Computed values

r²SCAN run on low-density non-crystalline InGaZnO4 (mass density 5.53 g/cm³), O atom (bonded to 1 In and 2 Zn at 1.89 to 2.13 Å), defect-free, quenched sample 8 (remark: such values missed their lab check; a learned potential made the glass; the sign means little, as η is near 1) finished: ¹⁷O QCC (C_Q) = 4.77 MHz, electric-field-gradient (EFG) asymmetry η = 0.92
r2SCAN+rVV10 run on model SiOCH: methylated a-SiO2, 2.8 Si-CH3 nm⁻², 1.4 OH nm⁻², reaction [C6H14Si]H* + RuO4 → [C6H14Si]ORuO2(OH)* at a full inhibitor layer of butyl(dimethylamino)dimethylsilane (bound by SiMe2(nBu)(NMe2) + H* → SiC6H15* + C2H7N; 0.7 per nm²), 1.45 nm² cell (remark: one patch of a glass that a learned potential made; the slab may have a lower form) finished: Bader atomic charge of the C atom taking part in the reaction, at the transition state = -0.08 e, Bader atomic charge of the H atom taking part in the reaction, at the transition state = 0.39 e
r2SCAN+rVV10 run on orthorhombic Pca2_1 HfO2 with Y and Sc on 6.25% and 6.25% of the cation sites and compensating V_O on 3.12% of the O sites, stress-free, one quasi-random Hf28Y2Sc2O62 cell (remark: not checked against measurements) finished: mean optical dielectric constant = 4.63
r2SCAN+rVV10 run on hydrogenated amorphous silicon carbonitride (a-SiCN:H, 39 at.% H, Si36N22C28H54 cell), one Ne atom, at one cell's bottleneck, centred 1.96 Å from the nearest atom of the undisturbed glass, closest contact Ne to H 2.19 Å (remark: the glass is a bond-switching model) finished: diffusion jump length λ = 5.3 angstrom, maximum net displacement of a glass atom in the jump over the barrier = 0.5 angstrom, single-jump E_a from the less stable side (coarser settings) = 0.15 eV, diffusion barrier of that individual hop from its more stable site, with coarser settings = 0.19 eV
rev-vdW-DF2 run on CH4 adsorbate on NiSi2(111), Si-terminated finished: change in zero-point energy upon adsorption = 0.02 eV, Bader charge on the adsorbate (net) = -0.02 e, adsorbate-induced work function change, one adsorbate per 1.15 nm² = -0.03 eV, top harmonic vibrational frequency of the adsorbed species = 3056 1/cm
PBEsol ΔSCF on r2SCAN+rVV10 geometries run on surface-hydroxylated m-HfO2(-111) (2.3 OH_t and 2.3 OH_br per nm²), Zr atom (in C6H18N3Zr; bonded to 3 N, and to 2 O of the surface) of reacted Zr(NMe2)4 (split into C6H18N3Zr (on Hf and O) and C2H7N (with H from the slab, with no bond to the surface)), coverage 0.76 per nm² (remark: its lab check passed, but had no case like this; its calibration, in a metal, may not carry over; other products may be lower; less sure for a transition metal in a compound) finished: BE(Zr 3d5/2) relative to E_vac of the surface prior to adsorption (single-line experimental calibration) = 185.46 eV
r2SCAN+rVV10 run on bare Ru(0001), N atom (bonded to 2 C and Ti, and to Ru of the surface; one of 3 alike) of intact adsorbed Ti(NMe2)4, coverage 0.99 per nm² finished: smallest bonded N–C distance = 1.46 angstrom, maximum bond distance r_max(N–C) = 1.47 angstrom, d_N-Ti = 2.04 angstrom, N–Ru bond length to the surface = 2.17 angstrom, Δz above the uppermost heavy atom of the adsorbate-free surface = 2.3 angstrom
rev-vdW-DF2 run on Si(001)-(2×1):Cl surface, band of the antisymmetric Si-Cl stretch of Cl bonded to Si (2 modes per cell) at the reacting site after the step SiCl2(g) + Cl* → SiCl3* (at a surface Ge atom next to Ge), 2.4 nm² cell (remark: the product may have lower forms) finished: intensity-weighted mean harmonic frequency = 568 1/cm